DFT results

C₂Cr₃MoNb in Cm, #8 | DFT (PBEsol) | cell volume per atom: 10.5 Å³ per atom